Calculated properties

We ran r2SCAN+rVV10 on ordered Cs$_{2}$Te$_{1.5}$S$_{1.5}$(0 1 $\bar{1}$) (P1) and found that its specific surface energy is 0.27 J/m². When the (01-11) surface of NaCr(SeO3)2 (P3) is calculated with r2SCAN+U, the specific surface energy is 0.59 J/m². We ran DFT (r2SCAN) on the (210) surface of Nb6InSb (Pm-3) and found that its specific surface energy is 2.02 J/m². We ran DFT (r2SCAN) on MnCoB$_{2}$(1 0 2) (Pmc2$_{1}$) and found that its specific surface energy is 1.97 J/m². When the (012) surface of PbSiF6 (P2/c) is calculated with r2SCAN+rVV10, the specific surface energy is 0.50 J/m². When Ta$_{2}$WSi$_{6}$(1 1 2) (I4/mmm) is calculated with r2SCAN+rVV10, the specific surface energy is 2.77 J/m². We ran r2SCAN+rVV10 on Zn$_{2}$NI(1 0 2) (Pbca) and found that its specific surface energy is 0.62 J/m². When Ta$_{3}$SeS$_{8}$(0 0 1) (P2$_{1}$/m) is calculated with r2SCAN+rVV10, the specific surface energy is 0.21 J/m². We ran DFT (PBEsol) on the (11-20) surface of Nb4SeS3 (P-6m2) and found that its specific surface energy is 1.30 J/m². We ran r2SCAN+U on the (0 0 1) facet of potassium cuprate(III) (KCuO$_{2}$) (Pmmm) and found that its specific surface energy is 0.43 J/m². When ReCuAl$_{2}$(1 0 0) (P4/mmm) is calculated with DFT (r2SCAN), the specific surface energy is 2.07 J/m². When Ba$_{3}$Sc$_{2}$Ir$_{2}$O$_{12}$(3 1 0) (Pn$\bar{3}$m) is calculated with DFT (r2SCAN), the specific surface energy is 1.19 J/m². We ran DFT (r2SCAN) on LiWN$_{2}$(10$\bar{1}$3) (P6$_{3}$/mmc) and found that its specific surface energy is 1.12 J/m². We ran r2SCAN+rVV10 on Mg$_{3}$Se$_{2}$S(21$\bar{3}$0) (P6$_{3}$/mmc) and found that its specific surface energy is 0.81 J/m². As measured, TiO2 (rutile, P42/mnm) has a mean surface energy of 2.2 J/m² (anhydrous surface). We ran DFT (r2SCAN) on the (4 0 $\bar{3}$) facet of titanium dioxide (TiO$_{2}$) (C2/m) and found that its specific surface energy is 0.38 J/m². When BiInS$_{2}$(0001) (P$\bar{3}$m1) is calculated with r2SCAN+rVV10, the specific surface energy is 0.24 J/m².